DFT results

compound, space group, case, method, remark, result
AlGa6Mg, "P4/mmm, tetragonal", -, DFT (PBEsol), -, formation energy 0.0 eV/atom
B3AlSb3As, "Pmm2, orthorhombic", -, r2SCAN meta-GGA, -, lattice constant a 3.770 Å; lattice constant b 3.785 Å; lattice constant c 10.91 Å; density 5.326 g/cm³; mean distance to the nearest neighbour 2.285 Å; mean distance from Al to its 4 nearest neighbours 2.501 Å
ZnBa2Si2SO6, "P1, triclinic", far pair, DFT (PBEsol), -, interaction energy of the pair (negative for attraction) 0.465 eV
MgCd2SeTe2, P3m1, "neutral H interstitial, 36-atom cell, from the pure elements", MACE-MPA-0 (machine-learned potential), -, formation energy 1.1 eV
Ga2Ru2YC, "P4/mmm, tetragonal", "Cu(Ru) center, 1 in 8", DFT (PBEsol), -, substitution energy 1.4 eV
La2Cl5At, "Pm, monoclinic", "At(i)^{0} center, 32-atom cell", HSE06 hybrid DFT, -, calculated widest gap near the Fermi level 1.542 eV; calculated gap between filled and empty levels 1.542 eV; net spin moment of the cell 1 μB; largest spin moment on one atom 0.512 μB
Ca3AsP2, "P-62m, hexagonal", "Si(As) center, 1 in 6", HSE06 hybrid DFT, doubtful: it includes the strain energy of another functional's geometry, substitution energy 2.3 eV
(101) AlZr4As surface, "P4/mcc, tetragonal", 6.3 Å film, HISS, -, density of states within about 0.2 eV of the Fermi level 0.539 states/eV per atom
Mg4AuCu, I422, "Mn substituting for Cu, 1 in 4", HSE06 hybrid DFT, doubtful, net spin moment of the cell 3.966 μB
TaCs2Br6, "Fm-3m, cubic", -, r2SCAN meta-GGA, -, formation energy -1.7 eV/atom
(100) RhTa surface, "Pmma, orthorhombic", 13.6 Å film, WC, doubtful: it includes the strain energy of another functional's geometry, surface energy 2.5 J/m2
(100) Zn2Pd5Mg surface, "I4/mmm, tetragonal", 4.1 Å film, vdW-DF-C09, doubtful, work function 4.4 eV
(0001) C40 NbSi2 surface, -, 11.0 Å film, r2SCAN+rVV10, doubtful: it includes the strain energy of another functional's geometry, surface energy 2.6 J/m2
(11-20) CsICl6 surface, "R-3m, rhombohedral", 5.0 Å film, DFT (PBEsol), -, surface energy 0.0 J/m2
Al5Co6Ti, "Cmmm, orthorhombic", "Co(Al)^{0} center (site 1 of 3), 36-atom cell, from the pure elements", HSE06 hybrid DFT, doubtful: it includes the strain energy of another functional's geometry, formation energy -2.3 eV
CrRu5, Amm2, -, MACE-MPA-0 (machine-learned potential), -, volume 14 Å³/atom